Zr5Ni (Cm)
functional: r2SCAN
states at the Fermi level per eV per atom of its element (Zr 4d): 1.13
states at the Fermi level per eV per atom of its element (Ni 3d): 0.45

Cs2In2As2O7 (Imm2)
functional: r2SCAN
distance to the next valence band: 0.07 eV

Au4GaBi2Sb (P2/m)
functional: r2SCAN
states at Fermi level with spin-orbit coupling: 0.42 per eV per atom

CoIr (Pmma)
functional: r2SCAN
states at the Fermi level: 0.94 per eV per atom